Calculated properties

Task: estimate the r2SCAN+rVV10 result for the clean p(2×2)-reconstructed Si(100) surface with asymmetric (buckled) dimers after uptake of 10.2 S atoms/nm² (1.18 nm² slab cell) (remark: a rebuilt layer, which a real surface needn't reach).
Answer: back-bond scission count per cell 9

Task: estimate the r2SCAN+rVV10 result for S-covered Ag(111) at a coverage of 13.9 S atoms/nm², starting from the clean surface (0.86 nm² slab cell) (remark: a rebuilt layer, which a real surface needn't reach).
Answer: back-bond scission count per cell 62

Task: estimate the r2SCAN+rVV10 result for a rearranged form of bare β-Si3N4(0001), after replacing 2 N by 3 O at 5.3 places per nm² (1.50 nm² slab cell) (remark: a rebuilt layer, which a real surface needn't reach; the slab may be too thin).
Answer: back-bond scission count per cell 2

Q: What does r2SCAN+rVV10 give for O-covered Ir(111) at a coverage of 5.2 O atoms/nm², starting from the clean surface (0.76 nm² slab cell)?
A: The back-bond scission count per cell is 0.

Task: estimate the r2SCAN+rVV10 result for initially bare CoSi2(111), ending in a Si-Co-Si trilayer, after adsorbing 12.8 Br per nm² (1.10 nm² cell) (remark: a rebuilt layer, which a real surface needn't reach).
Answer: back-bond scission count per cell 9

Task: estimate the r2SCAN+rVV10 result for initially bare rutile TiO2(110), after replacing 5.2 O per nm² by 2 Br each (1.15 nm² cell) (remark: a rebuilt layer, which a real surface needn't reach; sensitive to the slab's thickness).
Answer: back-bond scission count per cell 3

Task: estimate the r2SCAN+rVV10 result for the clean p(2×2)-reconstructed Ge(100) surface with asymmetric (buckled) dimers after uptake of 12.5 I atoms/nm² (1.28 nm² slab cell) (remark: a lower structure may exist; a rebuilt layer, which a real surface needn't reach).
Answer: back-bond scission count per cell 14

Q: What does r2SCAN+rVV10 give for H-covered Rh(100) at a coverage of 3.5 H atoms/nm², starting from the clean surface (1.15 nm² slab cell) (remark: its electronic state is in doubt)?
A: The back-bond scission count per cell is 0.

Q: What does r2SCAN+rVV10 give for fluorinated bixbyite Y2O3(111) (3.1 bridging F/nm²) after adsorption of 1.0 HF/nm² (1.94 nm² slab cell)?
A: The back-bond scission count per cell is 0.

Task: estimate the r2SCAN+rVV10 result for HCl-covered Cu2O(111) (4.8 HCl/nm², initially bare) (1.24 nm² slab cell) (remark: a rebuilt layer, which a real surface needn't reach).
Answer: back-bond scission count per cell 11

Task: estimate the r2SCAN+rVV10 result for GaN(10-10), initially unterminated, after 1.0 N/nm² were exchanged for 3 F each (0.99 nm² slab cell).
Answer: back-bond scission count per cell 0

Q: What does r2SCAN+rVV10 give for initially unpassivated cubic TaN(100) with hydrogen adsorbed to an areal density of 7.8 atoms/nm² (0.77 nm² slab cell) (remark: a rebuilt layer, which a real surface needn't reach; r2SCAN+rVV10's magnetism here may be an artefact; the starting surface has a lower form)?
A: The back-bond scission count per cell is 8.

Task: estimate the r2SCAN+rVV10 result for initially bare Mo(100), after adsorbing 2.5 F per nm² (0.79 nm² cell) (remark: r2SCAN+rVV10's magnetism here may be an artefact).
Answer: back-bond scission count per cell 0

Task: estimate the r2SCAN+rVV10 result for a rearranged OH-bearing amorphous Ta2O5 surface at an adsorbed HCl coverage of 4.7 nm⁻² (1.27 nm² slab cell) (remark: a rebuilt layer, which a real surface needn't reach; one patch of a glass that a learned potential made; the starting surface has a lower form).
Answer: back-bond scission count per cell 1

Task: estimate the r2SCAN+rVV10 result for F-adsorbed NiSi(010) (21.3 atoms/nm² on the bare surface, Pnma setting with b shortest) (1.13 nm² slab cell) (remark: a rebuilt layer, which a real surface needn't reach; the starting surface has a lower form).
Answer: back-bond scission count per cell 36

Q: What does r2SCAN+rVV10 give for the SrO-terminated (001) face of tetragonal SrTiO3, bare to begin with, after each of 2.5 O per nm² is replaced by 2 Cl (1.21 nm² slab cell) (remark: a rebuilt layer, which a real surface needn't reach)?
A: The back-bond scission count per cell is 7.